Na2Cu2ZrS4 (space group C2/m, No. 12) by DFT-r2SCAN (remark: doubtful: the gap is so narrow that the bands may be crossed or inverted) => calculated smallest direct gap 0.109 eV
Cd2Hg2STe3 (space group R3m) by DFT-PBEsol (remark: without LO-TO splitting) => highest zone-center phonon frequency 261 cm-1
Fe5Ni(010) (space group C2/m, No. 12), 3.6 Å thick film by PBEsol+SOC (remark: not the ground state) => calculated band gap 0.0 eV
Al4NP2Sb (space group Pmm2, No. 25) by DFT-r2SCAN => lattice constant a 3.795 Å, lattice constant b 3.822 Å, lattice constant c 10.53 Å, density 3.325 g/cm³, mean distance to the nearest neighbour 2.264 Å, mean distance from Sb to its 4 nearest neighbours 2.572 Å